Calculated properties

We ran r2SCAN+rVV10 on V(110) on top of Rb₂SnCl₆(111), lattice match 3 (remark: this method failed a lab check: work of separation) and found that its interface separation energy is 1.94 J/m2.
We ran r2SCAN+rVV10 on I41/amd HfSiO4(100) on I-42d CdSnP2(101) and found that its interface separation energy is 0.615 J/m2, its shortest interfacial contact distance is 2.37 Å and its interface dipole barrier is -0.0956 eV.
We ran r2SCAN+rVV10 on NiSb(101̄0) on top of MnAl(001), lattice match 3 and found that its interface separation energy is 2.34 J/m2, its shortest interfacial contact distance is 2.47 Å and its work function difference (NiSb minus MnAl) is 0.944 eV.
When Fm-3m ZrO2(110) on F-43m GaAs(110) is calculated with r2SCAN+rVV10, the interface separation energy is 0.710 J/m2, the shortest interfacial contact distance is 1.84 Å and the interface dipole barrier is -0.499 eV.
We ran r2SCAN+rVV10 on Imma SiB3(100) on F-43m LiAlGe(110), fit 2 and found that its interface separation energy is 2.50 J/m2, its shortest interfacial contact distance is 2.22 Å and its interface dipole barrier is 0.701 eV.
When La₂GeI₂(0001) on top of Ag₃PS₄(010) is calculated with r2SCAN+rVV10, the interface separation energy is 0.230 J/m2, the shortest interfacial contact distance is 3.58 Å and the interface dipole barrier is -0.149 eV.
We ran r2SCAN+rVV10 on TiAl(110) on top of ScS(100) and found that its interface separation energy is 1.46 J/m2, its shortest interfacial contact distance is 2.54 Å and its work function difference (TiAl minus ScS) is 1.36 eV.
When CaMg₂N₂(101̄1) on top of CuInS₂(101) is calculated with r2SCAN+rVV10, the interface separation energy is 0.857 J/m2, the shortest interfacial contact distance is 1.88 Å and the interface dipole barrier is -1.63 eV.